Computed values

Hf₃FeAl₁₂ (P4/mmm, #123) by r2SCAN meta-GGA → d ln μ/d ln V of the magnetic moment μ 1.91, bulk modulus of elasticity 112 GPa
monoclinic VTe2 (C2/m) by r²SCAN+rVV10 → d ln μ/d ln V of the magnetic moment μ 0.66, bulk modulus of elasticity 33.0 GPa
VAlB₄ (P6/mmm, #191) by r2SCAN meta-GGA → d ln μ/d ln V of the magnetic moment μ 5.38, bulk modulus of elasticity 218 GPa
Y₃RuSi₃ (C2/m, #12) by r2SCAN meta-GGA → d ln μ/d ln V of the magnetic moment μ -0.50, bulk modulus of elasticity 103 GPa
NbCoNiIn (F4̄3m, #216) by r2SCAN meta-GGA → d ln μ/d ln V of the magnetic moment μ 0.97, bulk modulus of elasticity 171 GPa
MnPt2Cu (P4/mmm) by r2SCAN meta-GGA → d ln μ/d ln V of the magnetic moment μ 0.52, bulk modulus of elasticity 192 GPa
V₅W₄Pd (P4/mmm, #123) by r2SCAN meta-GGA → d ln μ/d ln V of the magnetic moment μ 3.83, bulk modulus of elasticity 234 GPa
Nb₂CrFe₃ (R3̄m, #166) by r2SCAN meta-GGA → d ln μ/d ln V of the magnetic moment μ 3.12, bulk modulus of elasticity 167 GPa